Calculated properties

At the rev-vdW-DF2 level, the reaction Rh(hfac)* + O* → Rh(CF3C(O)CC(CF3)O)* + OH* on Rh(100) (hfac: hexafluoroacetylacetonate) (remark: this method puts whole depositions too far uphill; a bond is so stretched that an adsorbate may be little more than its pieces; a ligand is bound by another atom than usual) shows an energy change of the surface reaction, each species adsorbed on its own of -0.17 eV.
According to rev-vdW-DF2, the OC(O)CC(O)O* fragmentation step giving CC(O)O* + CO<sub>2</sub>* on an Ir(100) slab (remark: not checked against measurements) has an energy change of the surface reaction, each species adsorbed on its own of 0.29 eV.
At the RPBE//r²SCAN+rVV10 level, the etch step F2(g) → 2 F (together on a further Si), with the surface's Si-Si and Si-H parted, and Si-H formed (the first reaction of F2 near the Si-Si dimer bond of (*Si)2(*SiH)SiF) on Si(100)-(2×1) passivated with one H per dimer atom (two per dimer) (A = 1.18 nm² per surface cell) (remark: not checked against measurements; other bonds change too) shows a reaction energy relative to the separated reactants of -6.56 eV.
According to r²SCAN+rVV10//rev-vdW-DF2, the reaction Zr(CH2)* → Zr* + CH2* on Al-terminated D023-ZrAl3(110) (remark: this method puts whole depositions too far uphill) has an energy change of the surface reaction, each species adsorbed on its own of 0.05 eV.
At the optB88-vdW//rev-vdW-DF2 level, the reaction AlCl3* → AlCl2* + Cl* on Al-terminated NiAl(100) (remark: this method puts whole depositions too far uphill) shows an energy change of the surface reaction, each species adsorbed on its own of 0.01 eV.
At the RPBE//r²SCAN+rVV10 level, the etch step *RuF4 + *F → RuF5(g) (the Ru is an adatom, and takes F from the terrace) on Ru(10-10) with 4.4×10¹⁴ cm⁻² F adsorbed on the terrace (A = 0.92 nm² per surface cell) (remark: not checked against measurements; its electronic state is in doubt; other bonds change too; r2SCAN+rVV10's magnetism here may be an artefact) shows a ΔE<sub>rxn</sub> before desorption of the products of 0.18 eV.
According to RPBE//r²SCAN+rVV10, the etch step (*Ge)GeF3 + *Ge-F → *Ge + *Ge + GeF4(g) (GeF4 leaving, with a neighbour's F; once the site has reacted with 2 F2) on Ge(110):F (1 F per top Ge) (1.36 nm² slab model) (remark: not checked against measurements; the atom is taken from another neighbour than the equation's) has a reaction energy (to the separated products, at the best site found) of -1.71 eV.
According to r²SCAN+rVV10//rev-vdW-DF2, the reaction Me-amd* → CH3NC(CH3)NCH2* + H* on Al-terminated Ni2Al3(10-11) (Me-amd: N,N'-dimethylacetamidinate) (remark: not checked against measurements) has an energy change of the surface reaction, each species adsorbed on its own of -0.20 eV.